Computed values

(101)-oriented α-cristobalite SiO2 with a single-silanol surface concentration of 4.9 × 10¹⁴ cm⁻², O atom (in C9H17N2O3Zr; bonded to C and O; accepting an H bond from O) of the adsorbed product of the step O-Zr(C5H5)(NMe2)2* + O3 → O-Zr(C5H5)(NMe2)(NMeCH2-OOOH)* (earlier: ZrCp(NMe2)3 binds at O-H and loses NMe2 as HNMe2), coverage 0.61 × 10¹⁴ cm⁻² by r2SCAN ΔSCF on r2SCAN+rVV10 geometries (remark: its lab check passed, but had no case like this; the product may have lower forms; less sure, as electrons probably drifted into a level that the hole pulls down) => O 1s XPS binding energy referred to the vacuum level of the surface before adsorption and calibrated to a single measured peak 538.93 eV, O 1s relative binding energy (substrate line set to zero) 0.96 eV, final-state term of ΔEB(O 1s) relative to the substrate peak -0.96 eV
hydroxylated monoclinic HfO2(-111), with 2.3 terminal OH and 2.3 bridging OH per nm², surface O atom (bonded to Hf, and to Hf of the adsorbate; level with the adsorbate-free surface's top heavy atom) beside the adsorbed product of the step O-H* + O-Hf(NEtMe)3* → (O)2Hf(NEtMe)2* + HNEtMe (earlier: Hf(NEtMe)4 binds at O-H and loses NEtMe as HNEtMe), coverage 0.76 per nm² by PBEsol ΔSCF on r2SCAN+rVV10 geometries (remark: its lab check passed, but had no case like this; the product may have lower forms) => O 1s XPS binding energy referred to the vacuum level of the surface before adsorption and calibrated to a single measured peak 534.76 eV, O 1s relative binding energy (substrate line set to zero) -0.59 eV
bare (110)-oriented molybdenum surface, O atom (bonded to C, and to Mo of the surface) of intact adsorbed tricarbonyl(1,3-cyclohexadiene)ruthenium, coverage 0.89 × 10¹⁴ cm⁻² by RPBE ΔSCF on r2SCAN+rVV10 geometries (remark: its lab check passed, but had no case like this) => BE(O 1s) relative to the Fermi edge with single-line experimental calibration 530.73 eV
pristine α-Al2O3(0001), surface O atom (bonded to H and 3 Al; donating an H bond to O; 0.1 Å below the adsorbate-free surface's top heavy atom) beside reacted acetylacetone (enol) (split into C5H7O2 (on Al) and H (on O)), coverage 0.73 × 10¹⁴ cm⁻² by r2SCAN ΔSCF on r2SCAN+rVV10 geometries (remark: other products may be lower) => O 1s XPS binding energy referred to the vacuum level of the surface before adsorption and calibrated to a single measured peak 537.95 eV, O 1s relative binding energy (substrate line set to zero) 2.61 eV, O 1s core-level shift excluding final-state screening, relative to the same line of the substrate 1.87 eV, final-state term of ΔEB(O 1s) relative to the substrate peak 0.74 eV
amorphous InGaZnO4 surface with OH at an areal density of 6.9 nm⁻², surface O atom (bonded to Zn and Ga, and to Ga of the adsorbate; 0.6 Å below the adsorbate-free surface's top heavy atom) beside the adsorbed product of the step O-GaEt2* + H2O → O-GaEt(OH)* + C2H6 (earlier: GaEt3 binds at O-H and loses Et as C2H6), coverage 0.86 × 10¹⁴ cm⁻² by PBEsol ΔSCF on r2SCAN+rVV10 geometries (remark: its lab check passed, but had no case like this; one small patch, and a learned potential made the glass; the surface is metastable, as it has a lower form; the product may have lower forms) => O 1s XPS binding energy referred to the vacuum level of the surface before adsorption and calibrated to a single measured peak 535.19 eV, O 1s relative binding energy (substrate line set to zero) 0.55 eV
TiN(001)/m-HfO2(010)/TiN(001) stack, O atom (bonded to 3 Hf at 2.10 to 2.21 Å and 1 Ti at 2.23 Å; 2.1 Å into the monoclinic HfO2(010) from the electrode's outer plane) in a stack by LAK ΔSCF on r2SCAN geometries (remark: atoms' shifts narrowly missed their lab check; one small model of the interface; the stack has a lower, rebuilt form; the oxide's binding energies are probably too high) => O 1s XPS peak position in binding energy (EF = 0, calibrated to one measured peak) 531.60 eV
Ru(0001)-(2×2) with 0.25 ML of O in hcp sites, O atom (in C9H9O3Ru; bonded to C) of the adsorbed product of the step Ru(dmbd)(CO)3 → C9H9O3Ru* + H* (Ru(dmbd)(CO)3 dissociates at a C-H bond of one of the diene's methyls; dmbd = 2,3-dimethylbutadiene), coverage 0.99 × 10¹⁴ cm⁻² by PBEsol ΔSCF on r2SCAN+rVV10 geometries (remark: its lab check passed, but had no case like this; the product may have lower forms) => BE(O 1s) relative to the Fermi edge with single-line experimental calibration 533.15 eV
hydroxylated (-111) surface of monoclinic ZrO2 with 4.5 bridging OH groups per nm², surface O atom (bonded to 2 Zr, and to Si of the adsorbate; 0.3 Å below the adsorbate-free surface's top heavy atom) beside the adsorbed product of the step O-H* + SiMe3(NMe2) → O-SiMe3* + HNMe2, coverage 0.75 × 10¹⁴ cm⁻² by PBEsol ΔSCF on r2SCAN+rVV10 geometries (remark: its lab check passed, but had no case like this; the product may have lower forms) => O 1s XPS binding energy referred to the vacuum level of the surface before adsorption and calibrated to a single measured peak 535.47 eV, O 1s relative binding energy (substrate line set to zero) 0.64 eV